{"formula": "cesium yttrium actinium oxide (Cs3YAc2O6)", "sg": "C2/m", "xc": "r²SCAN", "Bader volume averaged over Cs sites [Å³]": 31.7, "Bader volume averaged over Y sites [Å³]": 13.3, "Bader volume averaged over Ac sites [Å³]": 22.6, "Bader volume averaged over O sites [Å³]": 17.0}
{"formula": "AuRb3HCl", "sg": "P21/m", "xc": "r2SCAN+rVV10", "atomic volume [Å³ per atom]": 34}